We ran r2SCAN+U+rVV10 on orthorhombic Cs2Mn2Cl7 [Cmmm, #65] and found that its formation energy is -1.7 eV per atom.
When Sr2IrO4 [I41/acd] is calculated with r2SCAN, the formation energy is -2.2 eV per atom.
We ran HSE06 on willemite-type Zn2GeO4 and found that its formation energy is -1.7 eV per atom.
We ran r2SCAN+rVV10 on orthorhombic Sc4As3S [Cmmm, #65] and found that its formation energy is -1.8 eV per atom.